{"compound": "bare Mo(110)", "system": "surface Mo atom (bonded to H and 10 Mo, and to F of the adsorbate; level with the adsorbate-free surface's top heavy atom) beside reacted HF (split into F (on Mo) and H (on Mo)), coverage 0.89 per nm²", "method": "PBEsol ΔSCF on r2SCAN+rVV10 geometries", "remark": "its lab check passed, but had no case like this; other products may be lower", "Mo 3d5/2 XPS peak position on a Fermi-referenced binding-energy scale calibrated with one measured line [eV]": 227.91, "XPS chemical shift of Mo 3d5/2 from the substrate component [eV]": 0.01}
{"compound": "reaction Ru(EtCp)(dmpd)* → Ru(cyclo[C(CHCH3)CHCHCHCH])(dmpd)* + H* on Ru(0001) precovered with 1.3 (EtCp) per nm²", "system": "1.59 nm² cell, dmpd: 2,4-dimethylpentadienyl", "method": "RPBE//rev-vdW-DF2", "ETS(covered) − ETS(clean), both relative to the gas phase [eV]": 0.60}
{"compound": "BPSG (Si28B6P4O75 model, Si:B:P = 14:3:2)", "system": "reaction P=O + H2O → P(OH)-OH of one molecule with one P=O bond, at one 1.45 Å bond picked for a low transition state, with the attacked P bonded to 4 O, and the double bond's O to 1 P", "method": "r2SCAN+rVV10", "remark": "this method missed its lab check on reaction energies; the glass is a bond-switching model", "ΔG_rxn (25 °C, each gas at 1 bar) [eV]": 0.88, "ΔG_rxn (400 °C, each gas at 1 bar) [eV]": 1.52, "ΔG_rxn (900 °C, each gas at 1 bar) [eV]": 2.35}
{"compound": "gas-phase dissociative ionization e⁻ + GeH3(SiMe3) → GeH2(SiMe3) + H⁺ + 2 e⁻", "method": "ωB97M-V//ωB97X-D3(BJ)", "remark": "not checked against measurements", "0 K thermochemical limit for the reaction [eV]": 16.87}
{"compound": "O-site vacancy in amorphous quaternary In–Ga–Zn–O, In:Ga:Zn = 3:1:1", "system": "168-atom sample no. 3", "method": "HISS + transition-state theory with r2SCAN prefactors", "remark": "a learned potential made the glass; not checked against measurements; the highest saddle's energy is only estimated", "log10 of the defect diffusivity in cm²/s, charge +2, 100 °C": -22.0, "log10 of the defect diffusivity in cm²/s, charge +2, 200 °C": -17.3, "log10 of the defect diffusivity in cm²/s, charge +2, 300 °C": -14.3, "log10 of the defect diffusivity in cm²/s, charge +2, 400 °C": -12.3}
{"compound": "Cu(110) surface carrying 16.7 adsorbed nitrogen atoms per nm², with no termination before adsorption", "system": "reaction NH3(g) → N(surface) + 3/2 H2(g), 0.72 nm² cell", "method": "r2SCAN+rVV10", "remark": "this method missed its lab check; a rebuilt layer, which a real surface needn't reach; the slab may be too thin", "average reaction energy from zero to this coverage [eV]": 1.74}
{"compound": "disilicon dinitride oxide (Si2N2O)", "space_group": "Cmc2_1, No. 36", "system": "point defect Cu_Si, charge 0, spin 3/2, about C1 symmetry, nucleus: Si with 1 O at 1.61 Å and 3 N at 1.71 to 1.77 Å, 3.16 Å from the atom with the most spin", "method": "DD-PBE0 on HSE06 geometries", "local spin population from Voronoi analysis [electrons]": 0.003}
{"compound": "4H-SiC (P63mc) with P on 2.08% of the Si sites (1.0×10²¹ cm⁻³)", "system": "periodic array of neutral dopants, site beside 4 C (quasi-cubic), at the undoped r2SCAN lattice, site symmetry 3m, no spin-orbit coupling", "method": "r2SCAN", "remark": "not checked against measurements; another form is close in energy, and other methods may prefer it", "ΔE of the lowest split CBM level (doped minus undoped) [eV]": -0.083, "lowest-sublevel spectral weight of the split conduction band minimum (CBM) [%]": 33, "dopant-induced shift of the second-lowest CBM sublevel [eV]": -0.037, "Bloch spectral weight of the next-to-lowest level of the split CB edge [%]": 62}
{"compound": "dissociative electron ionisation of an isolated CFBrI molecule giving neutral CFI, Br⁺ and 2 outgoing electrons", "method": "B2GP-PLYP-D3(BJ)//ωB97X-D3(BJ)", "remark": "not checked against measurements", "0 K thermochemical limit for the reaction [eV]": 13.78}
{"compound": "N_Si in TiSi(210) (Si/Ti-terminated, site depth 3.4 Å)", "system": "axes b < c < a, N relaxes off the site", "method": "rev-vdW-DF2", "remark": "this method missed its lab check on pure metals", "substitutional incorporation energy (N source: gaseous NH3 minus 3/2 H2, Si sink: crystalline Si) [eV]": 0.85, "ΔE_seg (this site minus the equivalent site at 5.0 Å depth) [eV]": -0.36}
{"compound": "O-site F dopant in amorphous InGaZnO (In/Ga/Zn = 2/2/1)", "system": "at an O site originally bonded to Zn at 1.91 Å, In at 2.14 Å, In at 2.18 Å, In at 2.25 Å, Fermi level at the conduction band minimum, against ½F2 and ½O2", "method": "DD-PBE0", "remark": "a learned potential made the glass; not checked against measurements; one site in one model", "formation energy of the defect in the +1 charge state [eV]": -0.90}
{"compound": "Th in the Σ5 (001) twist grain boundary of FCC Ir", "system": "substituting on the most open Ir site, one solute atom per 0.74 nm²", "method": "r2SCAN", "remark": "this method missed its lab check", "segregation energy from substitutional solution in bulk iridium (negative when the solute is bound) [eV]": -2.19}